Relaxed structures from a DFT study of the reaction B2H6(g) → BH3* + BH3(g) (dissociative adsorption; one BH3 stays on the Ge atom) at the two atoms of one dimer (bare Ge and bare Sn) on otherwise H-covered Ge(001)-2×1

They can include metastable forms and reference structures, such as a clean host or a free molecule. Learned potentials proposed many of the starting structures, and made any amorphous part.

A slab (B2Ge111H52Sn), relaxed in r2SCAN+rVV10 with the first 64 atoms held:
166
Lattice="16.001 0 0 0 16.001 0 0 0 25" pbc="T T F"
H 2 0.829 6
H 6 0.829 6
H 10.001 0.829 6
H 14.001 0.829 6
H 2 3.171 6
H 6 3.171 6
H 10.001 3.171 6
H 14.001 3.171 6
H 2 4.829 6
H 6 4.829 6
H 10.001 4.829 6
H 14.001 4.829 6
H 2 7.171 6
H 6 7.171 6
H 10.001 7.171 6
H 14.001 7.171 6
H 2 8.83 6
H 6 8.83 6
H 10.001 8.83 6
H 14.001 8.83 6
H 2 11.172 6
H 6 11.172 6
H 10.001 11.172 6
H 14.001 11.172 6
H 2 12.83 6
H 6 12.83 6
H 10.001 12.83 6
H 14.001 12.83 6
H 2 15.172 6
H 6 15.172 6
H 10.001 15.172 6
H 14.001 15.172 6
Ge 2 2 7
Ge 6 2 7
Ge 10.001 2 7
Ge 14.001 2 7
Ge 2 6 7
Ge 6 6 7
Ge 10.001 6 7
Ge 14.001 6 7
Ge 2 10.001 7
Ge 6 10.001 7
Ge 10.001 10.001 7
Ge 14.001 10.001 7
Ge 2 14.001 7
Ge 6 14.001 7
Ge 10.001 14.001 7
Ge 14.001 14.001 7
Ge 0 2 8.414
Ge 4 2 8.414
Ge 8.001 2 8.414
Ge 12.001 2 8.414
Ge 0 6 8.414
Ge 4 6 8.414
Ge 8.001 6 8.414
Ge 12.001 6 8.414
Ge 0 10.001 8.414
Ge 4 10.001 8.414
Ge 8.001 10.001 8.414
Ge 12.001 10.001 8.414
Ge 0 14.001 8.414
Ge 4 14.001 8.414
Ge 8.001 14.001 8.414
Ge 12.001 14.001 8.414
Ge 4.032 0 9.823
Ge 7.968 0 9.82
Ge 12.035 0 9.82
Ge 15.972 0 9.819
Ge 4.028 3.999 9.82
Ge 7.973 4.003 9.827
Ge 12.029 4.002 9.826
Ge 15.968 4 9.82
Ge 4.028 8 9.82
Ge 7.976 8 9.824
Ge 12.042 8 9.823
Ge 15.965 8 9.824
Ge 4.028 12.002 9.82
Ge 7.973 11.998 9.827
Ge 12.029 11.999 9.826
Ge 15.967 12.002 9.82
Ge 2 0.001 11.149
Ge 1.999 4 11.147
Ge 1.998 8.001 11.147
Ge 1.997 12.003 11.145
Ge 10.001 15.999 11.139
Ge 9.999 4.009 11.167
Ge 10.01 8.001 11.151
Ge 10 11.992 11.166
Ge 6.001 -0.001 11.32
Ge 14.006 0 11.315
Ge 5.996 3.993 11.315
Ge 14.002 4 11.317
Ge 6.001 8.001 11.311
Ge 14.005 8.001 11.332
Ge 5.996 12.008 11.314
Ge 14.001 12 11.317
Ge 2 2.001 12.512
Ge 10.005 1.993 12.507
Ge 1.997 6 12.51
Ge 10.05 6.022 12.544
Ge 1.996 10.004 12.507
Ge 10.048 9.979 12.543
Ge 1.999 14.002 12.511
Ge 10.003 14.005 12.51
Ge 6.001 1.999 12.784
Ge 14.002 1.997 12.774
Ge 5.983 6 12.767
Ge 13.983 5.989 12.785
Ge 5.982 10.002 12.767
Ge 13.983 10.012 12.784
Ge 6.001 14.001 12.785
Ge 14.001 14.003 12.774
Ge 0.116 2.001 14.07
Ge 3.882 2 14.072
Ge 8.123 1.994 14.065
Ge 11.888 1.988 14.063
Ge 0.106 5.995 14.058
Ge 3.875 6.002 14.078
Ge 8.097 5.965 14.063
Ge 11.912 6.065 14.141
Ge 11.911 9.935 14.14
Ge 0.106 10.008 14.055
Ge 3.874 10.004 14.072
Ge 8.095 10.032 14.061
Ge 0.115 14.002 14.069
Ge 3.881 14.002 14.071
Ge 8.122 14.002 14.071
Ge 11.887 14.01 14.064
Ge 8.982 8.003 15.094
Ge 0.75 0 15.33
Ge 3.246 0.001 15.333
Ge 8.76 -0.001 15.335
Ge 11.256 -0.001 15.329
Ge 0.748 4.004 15.33
Ge 3.244 3.998 15.335
Ge 8.796 3.983 15.325
Ge 11.293 4.001 15.3
Ge 0.724 8.002 15.311
Ge 3.215 8.007 15.323
Ge 0.747 11.999 15.328
Ge 3.242 12.004 15.333
Ge 8.793 12.009 15.329
Ge 11.29 11.997 15.301
Sn 11.58 8 16.004
H 0.216 -0.001 16.773
H 3.782 0.001 16.775
H 8.221 0.002 16.776
H 11.791 0.001 16.772
H 0.215 4.004 16.773
H 3.784 4.002 16.777
H 8.239 3.992 16.759
H 11.784 3.964 16.759
H 6.344 6.898 16.793
H 0.201 8.002 16.758
H 3.712 8.016 16.778
H 0.213 11.997 16.771
H 3.781 11.999 16.775
H 8.234 11.985 16.764
H 11.785 12.035 16.76
H 6.197 8.933 16.943
H 8.062 8.016 17.01
B 6.869 8.003 17.245
B 6.274 6.595 18.084
H 7.048 5.731 18.332
H 5.125 6.536 18.376
H 6.747 7.751 18.523

A slab (B2Ge111H52Sn), relaxed in r2SCAN+rVV10 with the first 64 atoms held:
166
Lattice="16.001 0 0 0 16.001 0 0 0 25" pbc="T T F"
H 2 0.829 6
H 6 0.829 6
H 10.001 0.829 6
H 14.001 0.829 6
H 2 3.171 6
H 6 3.171 6
H 10.001 3.171 6
H 14.001 3.171 6
H 2 4.829 6
H 6 4.829 6
H 10.001 4.829 6
H 14.001 4.829 6
H 2 7.171 6
H 6 7.171 6
H 10.001 7.171 6
H 14.001 7.171 6
H 2 8.83 6
H 6 8.83 6
H 10.001 8.83 6
H 14.001 8.83 6
H 2 11.172 6
H 6 11.172 6
H 10.001 11.172 6
H 14.001 11.172 6
H 2 12.83 6
H 6 12.83 6
H 10.001 12.83 6
H 14.001 12.83 6
H 2 15.172 6
H 6 15.172 6
H 10.001 15.172 6
H 14.001 15.172 6
Ge 2 2 7
Ge 6 2 7
Ge 10.001 2 7
Ge 14.001 2 7
Ge 2 6 7
Ge 6 6 7
Ge 10.001 6 7
Ge 14.001 6 7
Ge 2 10.001 7
Ge 6 10.001 7
Ge 10.001 10.001 7
Ge 14.001 10.001 7
Ge 2 14.001 7
Ge 6 14.001 7
Ge 10.001 14.001 7
Ge 14.001 14.001 7
Ge 0 2 8.414
Ge 4 2 8.414
Ge 8.001 2 8.414
Ge 12.001 2 8.414
Ge 0 6 8.414
Ge 4 6 8.414
Ge 8.001 6 8.414
Ge 12.001 6 8.414
Ge 0 10.001 8.414
Ge 4 10.001 8.414
Ge 8.001 10.001 8.414
Ge 12.001 10.001 8.414
Ge 0 14.001 8.414
Ge 4 14.001 8.414
Ge 8.001 14.001 8.414
Ge 12.001 14.001 8.414
Ge 4.031 0 9.823
Ge 7.967 0 9.82
Ge 12.034 0 9.82
Ge 15.971 0 9.819
Ge 4.028 3.999 9.821
Ge 7.972 4.003 9.828
Ge 12.028 4.001 9.825
Ge 15.967 3.999 9.82
Ge 4.028 8 9.82
Ge 7.976 8.001 9.824
Ge 12.042 8 9.823
Ge 15.965 8.001 9.824
Ge 4.027 12.002 9.82
Ge 7.971 11.998 9.828
Ge 12.029 11.999 9.825
Ge 15.968 12.002 9.82
Ge 1.999 0.001 11.148
Ge 9.999 0.001 11.141
Ge 1.998 4 11.147
Ge 1.998 8.001 11.149
Ge 10.01 7.998 11.149
Ge 1.998 12.001 11.148
Ge 10 4.008 11.165
Ge 10 11.993 11.165
Ge 6 0.001 11.32
Ge 14.005 0 11.315
Ge 5.996 3.996 11.318
Ge 14 4 11.315
Ge 6 7.999 11.312
Ge 14.004 8 11.332
Ge 5.995 12.006 11.316
Ge 14.001 12.001 11.315
Ge 1.998 2.001 12.511
Ge 10.002 1.995 12.51
Ge 1.997 6 12.511
Ge 10.049 6.019 12.541
Ge 1.998 10.002 12.512
Ge 10.056 9.979 12.538
Ge 1.998 14.001 12.511
Ge 10.003 14.006 12.508
Ge 6 2 12.786
Ge 14 1.998 12.774
Ge 5.982 6.002 12.773
Ge 13.981 5.988 12.783
Ge 5.979 9.998 12.769
Ge 13.983 10.014 12.781
Ge 5.998 14.002 12.784
Ge 14 14.003 12.774
Ge 0.114 2.001 14.068
Ge 3.879 2 14.072
Ge 8.121 1.998 14.071
Ge 11.886 1.99 14.064
Ge 0.103 5.994 14.054
Ge 3.871 6.002 14.081
Ge 8.1 5.968 14.06
Ge 11.911 6.065 14.138
Ge 11.915 9.936 14.14
Ge 0.104 10.008 14.055
Ge 3.873 9.999 14.084
Ge 8.101 10.03 14.052
Ge 0.114 14.002 14.069
Ge 3.879 14.003 14.071
Ge 8.12 14.005 14.067
Ge 11.886 14.012 14.064
Ge 8.998 7.996 15.092
Ge 0.748 0.001 15.33
Ge 3.244 0.001 15.333
Ge 8.759 0 15.335
Ge 11.255 0 15.329
Ge 0.744 4.004 15.327
Ge 3.239 3.998 15.334
Ge 8.794 3.99 15.328
Ge 11.291 4.003 15.302
Ge 0.713 8.001 15.31
Ge 3.202 8 15.334
Ge 0.744 11.999 15.328
Ge 3.24 12.006 15.335
Ge 8.794 12.011 15.319
Ge 11.291 11.998 15.301
Sn 11.593 8.002 16.003
H 6.109 7.782 16.347
H 0.214 0 16.773
H 3.78 0 16.775
H 11.79 0 16.772
H 0.208 4.004 16.77
H 3.776 4 16.777
H 8.235 4.013 16.763
H 11.787 3.966 16.76
H 0.182 8 16.755
H 3.687 7.999 16.794
H 0.21 11.997 16.771
H 3.777 12.01 16.778
H 8.226 11.983 16.753
H 11.78 12.035 16.761
H 8.22 15.998 16.777
H 6.742 9.65 16.902
H 8.062 8.079 17.016
B 6.878 8.36 17.039
B 6.401 9.586 18.184
H 6.497 8.27 18.29
H 5.251 9.872 18.263
H 7.244 10.099 18.841

A slab (B2Ge111H52Sn), relaxed in r2SCAN+rVV10 with the first 64 atoms held:
166
Lattice="16.001 0 0 0 16.001 0 0 0 25" pbc="T T F"
H 2 0.829 6
H 6 0.829 6
H 10.001 0.829 6
H 14.001 0.829 6
H 2 3.171 6
H 6 3.171 6
H 10.001 3.171 6
H 14.001 3.171 6
H 2 4.829 6
H 6 4.829 6
H 10.001 4.829 6
H 14.001 4.829 6
H 2 7.171 6
H 6 7.171 6
H 10.001 7.171 6
H 14.001 7.171 6
H 2 8.83 6
H 6 8.83 6
H 10.001 8.83 6
H 14.001 8.83 6
H 2 11.172 6
H 6 11.172 6
H 10.001 11.172 6
H 14.001 11.172 6
H 2 12.83 6
H 6 12.83 6
H 10.001 12.83 6
H 14.001 12.83 6
H 2 15.172 6
H 6 15.172 6
H 10.001 15.172 6
H 14.001 15.172 6
Ge 2 2 7
Ge 6 2 7
Ge 10.001 2 7
Ge 14.001 2 7
Ge 2 6 7
Ge 6 6 7
Ge 10.001 6 7
Ge 14.001 6 7
Ge 2 10.001 7
Ge 6 10.001 7
Ge 10.001 10.001 7
Ge 14.001 10.001 7
Ge 2 14.001 7
Ge 6 14.001 7
Ge 10.001 14.001 7
Ge 14.001 14.001 7
Ge 0 2 8.414
Ge 4 2 8.414
Ge 8.001 2 8.414
Ge 12.001 2 8.414
Ge 0 6 8.414
Ge 4 6 8.414
Ge 8.001 6 8.414
Ge 12.001 6 8.414
Ge 0 10.001 8.414
Ge 4 10.001 8.414
Ge 8.001 10.001 8.414
Ge 12.001 10.001 8.414
Ge 0 14.001 8.414
Ge 4 14.001 8.414
Ge 8.001 14.001 8.414
Ge 12.001 14.001 8.414
Ge 4.032 0 9.823
Ge 7.968 0 9.82
Ge 12.035 0 9.82
Ge 15.972 0 9.819
Ge 4.028 3.999 9.819
Ge 7.974 4.003 9.826
Ge 12.029 4.002 9.825
Ge 15.967 3.999 9.82
Ge 4.028 8.001 9.821
Ge 7.977 8.001 9.824
Ge 12.04 8.001 9.825
Ge 15.964 8.001 9.823
Ge 4.028 12.002 9.82
Ge 7.973 11.998 9.827
Ge 12.027 11.998 9.828
Ge 15.966 12.002 9.819
Ge 2 0 11.149
Ge 10.001 0.001 11.14
Ge 1.998 3.998 11.146
Ge 1.997 8 11.147
Ge 1.997 12.003 11.145
Ge 10.001 4.009 11.166
Ge 10.008 8.001 11.154
Ge 9.997 11.988 11.171
Ge 6.001 0.001 11.32
Ge 14.006 0.001 11.315
Ge 5.997 3.992 11.312
Ge 14.001 4.001 11.317
Ge 6.002 8.001 11.311
Ge 14.004 8 11.332
Ge 5.997 12.009 11.313
Ge 14.001 12 11.317
Ge 1.999 2 12.512
Ge 10.003 1.995 12.509
Ge 1.996 5.998 12.508
Ge 10.049 6.02 12.542
Ge 1.994 10.003 12.506
Ge 1.999 14.001 12.512
Ge 10.005 14.007 12.507
Ge 10.043 9.977 12.554
Ge 6.001 2 12.785
Ge 14.001 1.998 12.774
Ge 5.984 5.998 12.764
Ge 13.982 5.989 12.785
Ge 5.984 10.003 12.766
Ge 13.981 10.012 12.784
Ge 6.001 14.002 12.784
Ge 14.001 14.004 12.774
Ge 0.115 2 14.069
Ge 3.881 2 14.071
Ge 8.123 1.998 14.07
Ge 11.887 1.991 14.064
Ge 0.107 5.994 14.057
Ge 3.877 5.995 14.071
Ge 8.095 5.965 14.058
Ge 11.911 6.067 14.14
Ge 11.912 9.936 14.143
Ge 0.105 10.008 14.057
Ge 3.875 10.007 14.067
Ge 8.088 10.036 14.08
Ge 0.115 14.002 14.069
Ge 3.882 14.002 14.072
Ge 8.124 14.007 14.066
Ge 11.888 14.013 14.063
Ge 8.977 7.995 15.099
Ge 0.75 0 15.33
Ge 3.245 0.001 15.333
Ge 8.76 0.001 15.334
Ge 11.256 0.001 15.329
Ge 0.747 4.003 15.329
Ge 3.243 3.997 15.334
Ge 8.794 3.99 15.328
Ge 11.291 4.004 15.301
Ge 0.726 8.001 15.311
Ge 3.218 8.001 15.309
Ge 0.747 11.999 15.328
Ge 3.242 12.003 15.333
Ge 8.796 12.021 15.331
Ge 11.293 12.001 15.301
Sn 11.578 8.001 16.003
H 0.216 -0.001 16.773
H 3.782 0.001 16.775
H 11.791 0.001 16.771
H 0.213 4.003 16.771
H 3.781 4.003 16.776
H 8.235 4.014 16.763
H 11.785 3.966 16.76
H 0.211 8.001 16.761
H 3.722 8.007 16.766
H 0.214 11.997 16.772
H 3.783 11.994 16.774
H 8.243 12.022 16.767
H 11.787 12.04 16.76
H 8.221 15.999 16.776
H 8.007 7.732 16.911
H 6.074 8.363 17.091
B 7.284 8.463 17.561
H 7.572 9.599 17.735
H 5.681 6.552 17.99
B 5.865 7.7 18.226
H 7.104 7.854 18.695
H 5.142 8.347 18.909

A slab (BGe111H49Sn), relaxed in r2SCAN+rVV10 with the first 64 atoms held:
162
Lattice="16.001 0 0 0 16.001 0 0 0 25" pbc="T T F"
H 2 0.829 6
H 6 0.829 6
H 10.001 0.829 6
H 14.001 0.829 6
H 2 3.171 6
H 6 3.171 6
H 10.001 3.171 6
H 14.001 3.171 6
H 2 4.829 6
H 6 4.829 6
H 10.001 4.829 6
H 14.001 4.829 6
H 2 7.171 6
H 6 7.171 6
H 10.001 7.171 6
H 14.001 7.171 6
H 2 8.83 6
H 6 8.83 6
H 10.001 8.83 6
H 14.001 8.83 6
H 2 11.172 6
H 6 11.172 6
H 10.001 11.172 6
H 14.001 11.172 6
H 2 12.83 6
H 6 12.83 6
H 10.001 12.83 6
H 14.001 12.83 6
H 2 15.172 6
H 6 15.172 6
H 10.001 15.172 6
H 14.001 15.172 6
Ge 2 2 7
Ge 6 2 7
Ge 10.001 2 7
Ge 14.001 2 7
Ge 2 6 7
Ge 6 6 7
Ge 10.001 6 7
Ge 14.001 6 7
Ge 2 10.001 7
Ge 6 10.001 7
Ge 10.001 10.001 7
Ge 14.001 10.001 7
Ge 2 14.001 7
Ge 6 14.001 7
Ge 10.001 14.001 7
Ge 14.001 14.001 7
Ge 0 2 8.414
Ge 4 2 8.414
Ge 8.001 2 8.414
Ge 12.001 2 8.414
Ge 0 6 8.414
Ge 4 6 8.414
Ge 8.001 6 8.414
Ge 12.001 6 8.414
Ge 0 10.001 8.414
Ge 4 10.001 8.414
Ge 8.001 10.001 8.414
Ge 12.001 10.001 8.414
Ge 0 14.001 8.414
Ge 4 14.001 8.414
Ge 8.001 14.001 8.414
Ge 12.001 14.001 8.414
Ge 4.028 0 9.821
Ge 7.961 0 9.819
Ge 12.031 0 9.822
Ge 15.97 0 9.822
Ge 4.032 3.998 9.819
Ge 7.968 4.005 9.829
Ge 12.028 4.002 9.826
Ge 15.978 3.998 9.817
Ge 4.034 8 9.821
Ge 7.963 8.001 9.829
Ge 12.032 8 9.822
Ge 15.974 8.001 9.823
Ge 4.032 12.002 9.819
Ge 7.969 11.997 9.829
Ge 12.028 11.999 9.826
Ge 15.979 12.004 9.816
Ge 1.998 0 11.15
Ge 9.992 0 11.138
Ge 2.004 4 11.149
Ge 2.004 12.001 11.149
Ge 10.002 4.006 11.167
Ge 2.004 8 11.15
Ge 10.005 8.001 11.153
Ge 10 11.996 11.166
Ge 5.993 0 11.318
Ge 14.001 0 11.318
Ge 5.993 4.001 11.319
Ge 14.009 3.984 11.304
Ge 5.993 8.001 11.331
Ge 13.999 8 11.317
Ge 5.993 12 11.32
Ge 14.009 12.018 11.304
Ge 1.999 2 12.512
Ge 9.99 1.992 12.51
Ge 2.009 6 12.512
Ge 9.973 6.022 12.549
Ge 2.009 10.001 12.512
Ge 9.972 9.98 12.548
Ge 1.999 14.001 12.512
Ge 9.99 14.009 12.51
Ge 5.993 2 12.778
Ge 14.001 1.996 12.784
Ge 5.995 5.992 12.785
Ge 14.033 5.983 12.754
Ge 5.995 10.01 12.785
Ge 14.034 10.018 12.754
Ge 5.993 14.002 12.778
Ge 14.001 14.005 12.784
Ge 0.118 2 14.073
Ge 3.879 2.002 14.073
Ge 8.107 2.003 14.068
Ge 11.875 1.974 14.061
Ge 11.947 5.885 14.068
Ge 0.127 5.995 14.067
Ge 3.882 6.006 14.081
Ge 8.081 6.054 14.116
Ge 8.081 9.946 14.118
Ge 0.127 10.007 14.067
Ge 3.882 9.996 14.079
Ge 11.946 10.117 14.067
Ge 0.119 14.001 14.073
Ge 3.879 13.999 14.073
Ge 8.107 13.999 14.069
Ge 11.875 14.028 14.061
Sn 10.961 8.002 15.21
Ge 0.753 0 15.334
Ge 3.248 0.001 15.333
Ge 8.738 0 15.332
Ge 11.232 0 15.336
Ge 11.208 3.939 15.332
Ge 0.756 3.998 15.335
Ge 3.252 4.003 15.337
Ge 8.713 4.013 15.327
Ge 0.744 8 15.321
Ge 3.237 8.001 15.346
Ge 0.756 12.003 15.335
Ge 3.252 11.999 15.337
Ge 8.714 11.988 15.328
Ge 11.209 12.063 15.332
Ge 8.289 7.999 15.644
H 0.214 0 16.775
H 3.782 0.001 16.775
H 8.205 0 16.774
H 11.777 0.001 16.773
H 0.21 4.003 16.773
H 3.787 4 16.778
H 8.211 3.975 16.778
H 11.776 3.969 16.76
H 0.189 8 16.756
H 3.732 8.004 16.795
H 0.21 11.996 16.773
H 3.788 12.001 16.777
H 8.212 12.025 16.78
H 11.776 12.034 16.76
H 6.149 7.954 16.964
B 7.263 7.988 17.45
H 7.598 6.972 18.005
H 7.546 9.029 17.988

A slab (BGe111H49Sn), relaxed in r2SCAN+rVV10 with the first 64 atoms held:
162
Lattice="16.001 0 0 0 16.001 0 0 0 25" pbc="T T F"
H 2 0.829 6
H 6 0.829 6
H 10.001 0.829 6
H 14.001 0.829 6
H 2 3.171 6
H 6 3.171 6
H 10.001 3.171 6
H 14.001 3.171 6
H 2 4.829 6
H 6 4.829 6
H 10.001 4.829 6
H 14.001 4.829 6
H 2 7.171 6
H 6 7.171 6
H 10.001 7.171 6
H 14.001 7.171 6
H 2 8.83 6
H 6 8.83 6
H 10.001 8.83 6
H 14.001 8.83 6
H 2 11.172 6
H 6 11.172 6
H 10.001 11.172 6
H 14.001 11.172 6
H 2 12.83 6
H 6 12.83 6
H 10.001 12.83 6
H 14.001 12.83 6
H 2 15.172 6
H 6 15.172 6
H 10.001 15.172 6
H 14.001 15.172 6
Ge 2 2 7
Ge 6 2 7
Ge 10.001 2 7
Ge 14.001 2 7
Ge 2 6 7
Ge 6 6 7
Ge 10.001 6 7
Ge 14.001 6 7
Ge 2 10.001 7
Ge 6 10.001 7
Ge 10.001 10.001 7
Ge 14.001 10.001 7
Ge 2 14.001 7
Ge 6 14.001 7
Ge 10.001 14.001 7
Ge 14.001 14.001 7
Ge 0 2 8.414
Ge 4 2 8.414
Ge 8.001 2 8.414
Ge 12.001 2 8.414
Ge 0 6 8.414
Ge 4 6 8.414
Ge 8.001 6 8.414
Ge 12.001 6 8.414
Ge 0 10.001 8.414
Ge 4 10.001 8.414
Ge 8.001 10.001 8.414
Ge 12.001 10.001 8.414
Ge 0 14.001 8.414
Ge 4 14.001 8.414
Ge 8.001 14.001 8.414
Ge 12.001 14.001 8.414
Ge 4.028 0 9.82
Ge 7.96 0 9.819
Ge 12.03 0 9.822
Ge 15.969 0 9.822
Ge 4.032 3.998 9.818
Ge 7.969 4.004 9.828
Ge 12.029 4.003 9.827
Ge 15.978 3.997 9.817
Ge 4.034 8 9.821
Ge 7.963 8.001 9.829
Ge 12.032 8 9.822
Ge 15.973 8.001 9.823
Ge 4.032 12.002 9.819
Ge 7.97 11.998 9.829
Ge 12.029 11.998 9.827
Ge 15.978 12.004 9.816
Ge 1.998 0 11.149
Ge 9.992 0 11.137
Ge 2.004 3.999 11.148
Ge 2.004 8 11.15
Ge 2.004 12.002 11.148
Ge 10.001 4.005 11.167
Ge 10.004 8 11.154
Ge 10 11.997 11.166
Ge 5.994 0 11.318
Ge 14 0 11.318
Ge 5.993 3.999 11.318
Ge 14.009 3.984 11.304
Ge 5.993 8.001 11.331
Ge 13.999 8 11.317
Ge 5.993 12.002 11.318
Ge 14.009 12.017 11.305
Ge 1.999 2 12.511
Ge 9.99 1.992 12.51
Ge 2.008 5.999 12.511
Ge 9.971 6.021 12.549
Ge 2.009 10.002 12.511
Ge 9.971 9.98 12.549
Ge 1.999 14.001 12.511
Ge 9.99 14.01 12.511
Ge 5.993 1.999 12.778
Ge 14.001 1.996 12.784
Ge 5.995 5.989 12.781
Ge 14.034 5.983 12.755
Ge 5.995 10.011 12.782
Ge 14.035 10.017 12.755
Ge 5.993 14.002 12.778
Ge 14.001 14.005 12.784
Ge 0.118 2 14.072
Ge 3.879 2.002 14.072
Ge 8.107 2.003 14.069
Ge 11.875 1.974 14.061
Ge 11.946 5.886 14.066
Ge 0.129 5.996 14.069
Ge 3.883 6.003 14.076
Ge 8.078 6.054 14.118
Ge 8.079 9.947 14.12
Ge 0.13 10.005 14.069
Ge 3.884 9.998 14.077
Ge 11.946 10.118 14.067
Ge 0.118 14.002 14.072
Ge 3.879 14 14.072
Ge 8.107 13.999 14.07
Ge 11.875 14.028 14.061
Sn 10.956 8.002 15.205
Ge 0.752 0 15.333
Ge 3.248 0 15.332
Ge 8.737 0.001 15.333
Ge 11.232 0.001 15.336
Ge 11.207 3.94 15.331
Ge 0.756 3.997 15.334
Ge 3.251 4.002 15.336
Ge 8.712 4.013 15.328
Ge 0.752 8 15.324
Ge 3.247 8 15.342
Ge 0.756 12.004 15.334
Ge 3.251 12 15.336
Ge 8.713 11.989 15.33
Ge 11.208 12.063 15.331
Ge 8.287 7.999 15.649
H 0.214 0 16.774
H 3.782 0.001 16.774
H 8.204 0 16.775
H 11.778 0.001 16.774
H 0.211 4.002 16.772
H 3.785 3.998 16.777
H 8.212 3.973 16.78
H 11.773 3.97 16.759
H 0.2 8 16.76
H 3.756 8.002 16.787
H 0.211 11.998 16.772
H 3.782 12.006 16.778
H 8.216 12.027 16.782
H 11.774 12.034 16.76
H 6.26 7.981 17.222
B 7.429 7.974 17.545
H 7.815 6.938 18.027
H 7.819 8.99 18.067

A slab (BGe111H49Sn), relaxed in r2SCAN+rVV10 with the first 64 atoms held:
162
Lattice="16.001 0 0 0 16.001 0 0 0 25" pbc="T T F"
H 2 0.829 6
H 6 0.829 6
H 10.001 0.829 6
H 14.001 0.829 6
H 2 3.171 6
H 6 3.171 6
H 10.001 3.171 6
H 14.001 3.171 6
H 2 4.829 6
H 6 4.829 6
H 10.001 4.829 6
H 14.001 4.829 6
H 2 7.171 6
H 6 7.171 6
H 10.001 7.171 6
H 14.001 7.171 6
H 2 8.83 6
H 6 8.83 6
H 10.001 8.83 6
H 14.001 8.83 6
H 2 11.172 6
H 6 11.172 6
H 10.001 11.172 6
H 14.001 11.172 6
H 2 12.83 6
H 6 12.83 6
H 10.001 12.83 6
H 14.001 12.83 6
H 2 15.172 6
H 6 15.172 6
H 10.001 15.172 6
H 14.001 15.172 6
Ge 2 2 7
Ge 6 2 7
Ge 10.001 2 7
Ge 14.001 2 7
Ge 2 6 7
Ge 6 6 7
Ge 10.001 6 7
Ge 14.001 6 7
Ge 2 10.001 7
Ge 6 10.001 7
Ge 10.001 10.001 7
Ge 14.001 10.001 7
Ge 2 14.001 7
Ge 6 14.001 7
Ge 10.001 14.001 7
Ge 14.001 14.001 7
Ge 0 2 8.414
Ge 4 2 8.414
Ge 8.001 2 8.414
Ge 12.001 2 8.414
Ge 0 6 8.414
Ge 4 6 8.414
Ge 8.001 6 8.414
Ge 12.001 6 8.414
Ge 0 10.001 8.414
Ge 4 10.001 8.414
Ge 8.001 10.001 8.414
Ge 12.001 10.001 8.414
Ge 0 14.001 8.414
Ge 4 14.001 8.414
Ge 8.001 14.001 8.414
Ge 12.001 14.001 8.414
Ge 4.031 0 9.823
Ge 7.967 0 9.82
Ge 12.037 0 9.821
Ge 15.972 0 9.819
Ge 4.025 3.998 9.818
Ge 7.971 4.003 9.826
Ge 12.028 4.006 9.831
Ge 15.97 3.998 9.818
Ge 4.028 8 9.819
Ge 7.974 8.001 9.824
Ge 12.047 8 9.825
Ge 15.967 8.001 9.824
Ge 4.025 12.003 9.818
Ge 7.971 11.998 9.826
Ge 12.028 11.994 9.832
Ge 15.97 12.003 9.818
Ge 2.001 0 11.149
Ge 10.001 0 11.137
Ge 1.997 3.999 11.148
Ge 1.999 8 11.149
Ge 10.01 8.001 11.15
Ge 1.997 12.002 11.148
Ge 9.992 4.011 11.172
Ge 9.992 11.99 11.173
Ge 6.001 0 11.32
Ge 14.008 0 11.316
Ge 5.993 3.988 11.308
Ge 14.008 3.997 11.316
Ge 6 8 11.311
Ge 14.009 8 11.336
Ge 5.994 12.013 11.308
Ge 14.008 12.003 11.316
Ge 2 2 12.511
Ge 10.004 1.993 12.509
Ge 1.999 5.999 12.51
Ge 2 10.001 12.509
Ge 2 14.001 12.512
Ge 10.004 14.008 12.509
Ge 10.052 6.032 12.553
Ge 10.052 9.969 12.554
Ge 5.999 1.998 12.783
Ge 14.006 1.997 12.777
Ge 5.975 5.991 12.756
Ge 14.008 5.985 12.784
Ge 5.976 10.009 12.756
Ge 14.009 10.016 12.783
Ge 5.999 14.002 12.784
Ge 14.006 14.004 12.777
Ge 0.12 2.001 14.073
Ge 3.881 1.999 14.071
Ge 8.122 1.994 14.066
Ge 11.889 1.984 14.062
Ge 0.123 6 14.072
Ge 3.877 5.997 14.07
Ge 8.068 5.959 14.076
Ge 11.934 6.014 14.126
Ge 0.123 10.001 14.07
Ge 3.878 10.004 14.07
Ge 8.069 10.039 14.076
Ge 11.935 9.987 14.126
Ge 0.12 14 14.073
Ge 3.881 14.001 14.071
Ge 8.121 14.005 14.066
Ge 11.889 14.016 14.061
Ge 8.936 7.998 15.05
Ge 0.753 0 15.333
Ge 3.248 0 15.333
Ge 8.76 -0.001 15.336
Ge 11.255 0 15.331
Ge 0.753 4.001 15.335
Ge 3.248 3.997 15.334
Ge 8.797 3.979 15.331
Ge 11.291 3.983 15.316
Ge 0.752 8.001 15.334
Ge 3.249 8 15.327
Ge 0.752 11.999 15.335
Ge 3.247 12.003 15.334
Ge 8.798 12.019 15.331
Ge 11.292 12.018 15.316
Sn 11.548 8 15.855
H 0.219 -0.001 16.775
H 3.788 0.001 16.773
H 8.219 0 16.776
H 11.793 0.001 16.77
H 0.219 4 16.776
H 3.793 4.001 16.772
H 8.233 4.002 16.761
H 11.792 3.958 16.769
H 0.225 8.001 16.776
H 3.794 8.001 16.766
H 0.216 11.996 16.775
H 3.792 12.001 16.773
H 8.235 11.996 16.761
H 11.792 12.044 16.768
H 13.505 8.039 17.753
B 12.327 8.024 18.025
H 11.866 9.051 18.449
H 11.894 6.992 18.468
